HfO₂(1̄11) (monoclinic, clean surface), surface Hf atom (bonded to 7 O, and to S of the adsorbate; 1.5 Å below the adsorbate-free surface's top heavy atom) beside reacted MeSH (split into CH3S (on Hf) and H (on O)), adsorption density 0.76 nm⁻² by r²SCAN+rVV10 (remark: other products may be lower) => shortest Hf–O bond length 2.05 Å, d_max(Hf–O) 2.26 Å, Hf–S bond length to the adsorbate 3.12 Å